Calculated properties

Calculations on N segregated to the Σ3 (111)[1-10] symmetric tilt GB in body-centred cubic W (interstitial solute, areal density 2.87 nm⁻²) with DFT (r2SCAN) yield a shortest N-W distance of 2.12 Å, a Bader charge of the N solute of -1.60 e and an expansion normal to the boundary, relative to the clean one of 0.02 Å.